single Pb adatom on freestanding graphene with a four-atom hole (one C and its three neighbours) passivated by one H per rim atom (6 rim atoms), where it lands, in a periodic sheet of 74 atoms | r2SCAN+rVV10 | work function (on the atom's side): 3.78 eV
clean molybdenum (110) surface, full inhibitor layer of hexanethiol (bound by HexSH → C6H13* + S* + ½ H2), 1.54 nm² cell, 2.6 molecules per nm² | r2SCAN+rVV10 (remark: the first product reacted further; this form may be reached only by further steps) | work function: 3.59 eV
clean copper (111) surface, full inhibitor layer of butanoic acid (bound by nPrCOOH → C4H7O2* + ½ H2), 1.48 nm² cell, 6.1 molecules per nm² | r2SCAN+rVV10 | work function: 3.56 eV
an adlayer of atomic C on Rh(111), 1.01 nm² cell | rev-vdW-DF2 | work function (7.9 per nm²): 6.06 eV | mean Bader charge per adsorbate (7.9 per nm²): -0.32 e | work function (8.9 per nm²): 6.06 eV | mean Bader charge per adsorbate (8.9 per nm²): -0.30 e | work function (9.9 per nm²): 6.08 eV | mean Bader charge per adsorbate (9.9 per nm²): -0.29 e
adsorbed PF3 on the (111) surface of nickel, 0.85 nm² cell | rev-vdW-DF2 | work function (1.2 per nm²): 5.43 eV | mean Bader charge per adsorbate (1.2 per nm²): -0.02 e | work function (2.4 per nm²): 5.49 eV | mean Bader charge per adsorbate (2.4 per nm²): -0.01 e | work function (3.5 per nm²): 5.52 eV | mean Bader charge per adsorbate (3.5 per nm²): 0.00 e
MoSi2 (I4/mmm), free-standing 0.46 nm diameter [100] nanowire, 4 atoms per repeat, as Mo2Si2 | RPBE on rescaled r2SCAN geometries (remark: this method missed its lab check on elements' work functions) | work function: 4.07 eV
pseudomorphic Mo on TiN(111), with a full layer of O in the places of the next N, 1 monolayer | r2SCAN+rVV10 (remark: an idealized termination) | work function: 4.98 eV | shortest distance from the first layer to substrate O: 1.97 Å | Bader charge per atom of the first layer: 0.36 e | magnitude of the top layer's Hirshfeld spin moment per atom: 0.00 μB | top layer's d-band centre relative to the Fermi level: -0.06 eV
iridium (Ir) (Fm-3m), freestanding [111]-oriented nanowire, 0.44 nm in diameter,, 7 atoms per repeat | RPBE on rescaled r2SCAN geometries (remark: this method missed its lab check on elements' work functions; counted from a Fermi level inside its gap) | work function: 4.76 eV
tungsten carbide (WC) (P-6m2), freestanding [10-10]-oriented nanowire, 0.97 nm in diameter,, 36 atoms per repeat, as W18C18 | r2SCAN (remark: this method missed its lab check on elements' work functions) | work function: 4.35 eV
Pt (Fm-3m), free-standing 2.94 nm thick (100) film, 15 atomic layers | PBEsol (remark: this method missed its lab check on elements' work functions) | work function: 5.81 eV
O-adsorbed NiAl(110) (θ = 26.0 O/nm², initially adsorbate-free surface), 0.92 nm² cell | rev-vdW-DF2//r2SCAN+rVV10 (remark: a rebuilt layer, which a real surface needn't reach; r2SCAN+rVV10 missed its lab check on level shifts) | work function: 8.05 eV | change in work function from the unmodified surface: 3.17 eV
cobalt aluminide (CoAl) (Pm-3m), free-standing (111) nanofilm (thickness 1.87 nm), 23 atomic layers, both faces Al-terminated | PBEsol (remark: this method missed its lab check on elements' work functions) | work function: 4.63 eV
coherently strained Fe on W(110), 3 monolayers | r2SCAN+rVV10 | work function: 4.26 eV | shortest distance from the first layer to substrate W: 2.57 Å | Bader charge per atom of the first layer: -0.02 e | magnitude of the top layer's Hirshfeld spin moment per atom: 3.09 μB | top layer's d-band centre relative to the Fermi level: -1.14 eV
adlayer of cymene on Ru(10-11), 1.59 nm² cell, cymene: p-cymene | rev-vdW-DF2 | work function (0.6 per nm²): 4.28 eV | mean Bader charge per adsorbate (0.6 per nm²): -0.34 e | work function (1.3 per nm²): 3.81 eV | mean Bader charge per adsorbate (1.3 per nm²): -0.54 e | work function (1.9 per nm²): 3.49 eV | mean Bader charge per adsorbate (1.9 per nm²): -0.55 e
Ti adlayer on the Al-terminated Al3Ti(110) surface, 1.4 nm² cell | rev-vdW-DF2 (remark: the surface itself rearranges; the program warned about an electronic state) | work function (17.1 per nm²): 3.65 eV | work function (17.9 per nm²): 3.64 eV | mean Bader charge per adsorbate (17.9 per nm²): 0.17 e
NH2 adsorbed on Si-terminated tetragonal WSi2(112), 1.24 nm² cell | rev-vdW-DF2 (remark: the surface itself rearranges) | work function (13.7 per nm²): 2.30 eV | mean Bader charge per adsorbate (13.7 per nm²): -0.77 e | work function (16.1 per nm²): 2.32 eV | mean Bader charge per adsorbate (16.1 per nm²): -0.76 e
titanium aluminide (TiAl) (P4/mmm), free-standing (111) nanofilm (thickness 0.23 nm), indices of the four-atom cell, 1 atomic layer | RPBE on rescaled r2SCAN geometries (remark: this method missed its lab check on elements' work functions) | work function: 4.28 eV
cobalt disilicide (CoSi2) (Fm-3m), free-standing (110) nanofilm (thickness 0.75 nm), 4 atomic layers, with 5 Cl atoms/nm² adsorbed in an ordered layer on the top face | RPBE on rescaled r2SCAN geometries (remark: this method missed its lab check on elements' work functions) | work function (mean of the top and bottom faces): 4.86 eV
an adlayer of atomic H on Ni/Si-terminated NiSi(111), 1.16 nm² cell | rev-vdW-DF2 | work function (0.9 per nm²): 4.91 eV | mean Bader charge per adsorbate (0.9 per nm²): -0.62 e | work function (2.6 per nm²): 4.91 eV | mean Bader charge per adsorbate (2.6 per nm²): -0.62 e | work function (5.2 per nm²): 4.95 eV | mean Bader charge per adsorbate (5.2 per nm²): -0.63 e
adlayer of acac on Si-terminated PtSi(011) (axes b < a < c), 1.58 nm² cell, acac: acetylacetonate | rev-vdW-DF2 (remark: lies above a mixture of thinner and denser layers in rev-vdW-DF2) | work function (3.2 per nm²): 3.83 eV | mean Bader charge per adsorbate (3.2 per nm²): -1.05 e
an adlayer of CH3 on Ru/Si-terminated CsCl-type RuSi(110), 0.97 nm² cell | rev-vdW-DF2 (remark: the surface itself rearranges; at best metastable in rev-vdW-DF2; a forced packing, past saturation) | work function (13.4 per nm²): 4.02 eV | mean Bader charge per adsorbate (13.4 per nm²): -0.47 e
niobium (Nb) (Im-3m), freestanding [111]-oriented nanowire, 1.24 nm in diameter,, 19 atoms per repeat | PBEsol on rescaled r2SCAN geometries (remark: this method missed its lab check on elements' work functions) | work function: 4.17 eV
pseudomorphic Pd overlayer on clean ZrN(100), 2 monolayers | r2SCAN+rVV10 | work function: 5.06 eV | shortest distance from the first layer to substrate N: 2.10 Å | Bader charge per atom of the first layer: -0.29 e | magnitude of the top layer's Hirshfeld spin moment per atom: 0.00 μB | top layer's d-band centre relative to the Fermi level: -1.24 eV
δ-Ni2Si(100) slab (cell axes b < a < c) with Ni termination and a CH3 adsorbate layer, 1.05 nm² cell | rev-vdW-DF2 (remark: the surface itself rearranges; at best metastable in rev-vdW-DF2; may be far too high, as forms that rebuild the surface were set aside) | work function (12.4 per nm²): 4.31 eV | mean Bader charge per adsorbate (12.4 per nm²): -0.42 e